Computed values

Crystal & Space group & Case & Theory & Result \\
\hline
epsilon-TiO & - & -2.4% equibiaxial strain in (10$\bar{1}$0), other strain components zero & DFT (r2SCAN) & average nearest-neighbor distance 1.980 Å; shortest center-to-vertex distance in the Ti coordination polyhedron 1.937 Å; longest Ti bond length in the first coordination shell 2.065 Å \\
CoN & F-43m & -4.5% uniaxial strain along [110], other dimensions held & DFT (r2SCAN) & average nearest-neighbor distance 1.788 Å; shortest center-to-vertex distance in the N coordination polyhedron 1.788 Å; longest N bond length in the first coordination shell 1.809 Å \\
Hg2ZnSSe2 & Imm2 & on the lattice of Cd2ZnSSe2 & DFT (r2SCAN) & average nearest-neighbor distance 2.456 Å; ⟨d⟩ from the Hg site to its 4 NNs 2.627 Å \\
HfPtAg2 & I4/mmm & on the lattice of HfPtPd2 & DFT (r2SCAN) & average nearest-neighbor distance 2.810 Å; ⟨d⟩ from the Ag site to its 12 NNs 2.829 Å \\
Au$_{2}$In$_{2}$BiSb & P$\bar{4}$m2 & +3% equibiaxial strain in (001), other strain components zero & DFT (r2SCAN) & average nearest-neighbor distance 2.959 Å; shortest center-to-vertex distance in the Sb coordination polyhedron 3.081 Å; longest Sb bond length in the first coordination shell 3.481 Å \\
Ag2NiAl3 & P4/mmm & on the lattice of Rh2NiAl3 & DFT (r2SCAN) & average nearest-neighbor distance 2.520 Å; ⟨d⟩ from the Ag site to its 14 NNs 2.757 Å \\
MoO$_{3}$-II & - & +1.5% strain along the [001] axis, no transverse cell relaxation & r²SCAN+rVV10 & average nearest-neighbor distance 1.755 Å; shortest center-to-vertex distance in the O coordination polyhedron 1.669 Å; longest O bond length in the first coordination shell 1.939 Å \\
stannite Ag$_{2}$CdSnS$_{4}$ & - & fixed Ag$_{2}$ZnSnS$_{4}$ cell & DFT (r2SCAN) & average nearest-neighbor distance 2.427 Å; ⟨d⟩ from the Cd site to its 4 NNs 2.498 Å \\
Y2RuCo3 & R-3m & on the lattice of Sc2RuCo3 & DFT (r2SCAN) & average nearest-neighbor distance 2.623 Å; ⟨d⟩ from the Y site to its 16 NNs 2.948 Å \\
Nb2WCN2 & Amm2 & +1.5% shear strain between [010] and [001] & DFT (r2SCAN) & average nearest-neighbor distance 2.196 Å; shortest center-to-vertex distance in the C coordination polyhedron 2.220 Å; longest C bond length in the first coordination shell 2.243 Å \\
Z-phase NbCrN & - & +2% strain along the [001] axis, no transverse cell relaxation & DFT (r2SCAN) & average nearest-neighbor distance 2.095 Å; shortest center-to-vertex distance in the Cr coordination polyhedron 2.067 Å; longest Cr bond length in the first coordination shell 2.067 Å \\
Hf3S3SeTe2 & P31m & +2.25% shear strain between [11-20] and [0001] & r²SCAN+D3(BJ) & average nearest-neighbor distance 2.629 Å; shortest center-to-vertex distance in the Te coordination polyhedron 2.878 Å; longest Te bond length in the first coordination shell 2.883 Å \\
TaRhAu$_{2}$ & P4/mmm & fixed TaRhNi$_{2}$ cell & DFT (r2SCAN) & average nearest-neighbor distance 2.611 Å; ⟨d⟩ from the Au site to its 12 NNs 2.631 Å \\
HfScCu & P4/nmm & fixed HfTiCu cell & DFT (r2SCAN) & average nearest-neighbor distance 2.706 Å; ⟨d⟩ from the Sc site to its 14 NNs 3.012 Å \\
Li$_{2}$CdSnSe$_{2}$Te$_{2}$ & C2 & fixed Li$_{2}$CdGeSe$_{2}$Te$_{2}$ cell & DFT (r2SCAN) & average nearest-neighbor distance 2.548 Å; ⟨d⟩ from the Sn site to its 4 NNs 2.636 Å \\
Heusler NbCo2Al & Fm-3m & +3% shear strain between [001] and [110] & DFT (r2SCAN) & average nearest-neighbor distance 2.531 Å; shortest center-to-vertex distance in the Al coordination polyhedron 2.529 Å; longest Al bond length in the first coordination shell 2.611 Å \\
InGaN2 & P-4m2 & +2% biaxial strain in the (100) plane, other dimensions held & DFT (r2SCAN) & average nearest-neighbor distance 2.044 Å; shortest center-to-vertex distance in the In coordination polyhedron 2.169 Å; longest In bond length in the first coordination shell 2.176 Å \\
YScIn$_{2}$N$_{4}$ & P4mm & -3% strain along the [001] axis, no transverse cell relaxation & DFT (r2SCAN) & average nearest-neighbor distance 2.209 Å; shortest center-to-vertex distance in the N coordination polyhedron 2.171 Å; longest N bond length in the first coordination shell 2.368 Å \\
Ti$_{2}$Co$_{3}$ & I4/mmm & fixed Fe$_{2}$Co$_{3}$ cell & DFT-PBEsol & average nearest-neighbor distance 2.364 Å; ⟨d⟩ from the Ti site to its 8 NNs 2.402 Å \\
CuSnSeS$_{2}$ & C2/m & fixed PdSnSeS$_{2}$ cell & r²SCAN+rVV10 & average nearest-neighbor distance 2.369 Å; ⟨d⟩ from the Cu site to its 4 NNs 2.373 Å \\
La$_{2}$CoNiO$_{6}$ & R$\bar{3}$ & applied [11$\bar{2}$0]–[1$\bar{1}$00] shear of +3.6% & DFT (r2SCAN) & average nearest-neighbor distance 2.011 Å; shortest center-to-vertex distance in the Co coordination polyhedron 1.881 Å; longest Co bond length in the first coordination shell 1.904 Å \\
K$_{4}$CdP$_{2}$ & R$\bar{3}$m & fixed K$_{4}$CdAs$_{2}$ cell & DFT-PBEsol & average nearest-neighbor distance 2.954 Å; average distance from the P site to the atoms in its nearest-neighbour shell 2.411 Å \\
Sr$_{2}$NCl & P6$_{3}$/mmc & fixed Ca$_{2}$NCl cell & DFT (r2SCAN) & average nearest-neighbor distance 2.587 Å; ⟨d⟩ from the Sr site to its 3 NNs 2.481 Å \\
Sb$_{3}$GaN$_{2}$As$_{2}$ & Cmm2 & fixed In$_{3}$GaN$_{2}$As$_{2}$ cell & DFT-PBEsol & average nearest-neighbor distance 2.169 Å; average distance from the Sb site to the atoms in its nearest-neighbour shell 2.342 Å \\
Ga$_{2}$BP$_{3}$ & Cmc2$_{1}$ & +1.5% strain along the [010] axis, no transverse cell relaxation & DFT (r2SCAN) & average nearest-neighbor distance 2.116 Å; shortest center-to-vertex distance in the P coordination polyhedron 1.993 Å; longest P bond length in the first coordination shell 2.058 Å \\
Ba$_{2}$RuTlO$_{6}$ & Fm$\bar{3}$m & fixed Ba$_{2}$RuAlO$_{6}$ cell & hybrid DFT (HSE06) & average nearest-neighbor distance 2.066 Å; ⟨d⟩ from the Tl site to its 6 NNs 2.072 Å \\
wolframite-type InVO$_{4}$ & P2/c & +3% equibiaxial strain in (001), other strain components zero & DFT (r2SCAN) & average nearest-neighbor distance 1.847 Å; shortest center-to-vertex distance in the In coordination polyhedron 2.115 Å; longest In bond length in the first coordination shell 2.430 Å \\
Zn$_{4}$Se$_{3}$Te & Pmm2 & applied [100]–[001] shear of +3.6% & r²SCAN+rVV10 & average nearest-neighbor distance 2.527 Å; shortest center-to-vertex distance in the Te coordination polyhedron 2.658 Å; longest Te bond length in the first coordination shell 2.680 Å \\
Ir2CuZn4 & Cmmm & on the lattice of Ir2AuZn4 & DFT (r2SCAN) & average nearest-neighbor distance 2.570 Å; ⟨d⟩ from the Cu site to its 12 NNs 2.728 Å \\
RbTlIn2Cl4 & P2/m & +3.6% biaxial strain in the (010) plane, other dimensions held & DFT (r2SCAN) & average nearest-neighbor distance 3.278 Å; shortest center-to-vertex distance in the In coordination polyhedron 3.257 Å; longest In bond length in the first coordination shell 3.345 Å \\
MoTaC2 & P63/mmc & on the lattice of MoVC2 & DFT (r2SCAN) & average nearest-neighbor distance 2.139 Å; ⟨d⟩ from the Ta site to its 6 NNs 2.180 Å \\
VCo3Al2 & P4/mmm & +2.4% uniaxial strain along [001], other dimensions held & DFT-PBEsol & average nearest-neighbor distance 2.462 Å; shortest center-to-vertex distance in the Co coordination polyhedron 2.456 Å; longest Co bond length in the first coordination shell 2.982 Å \\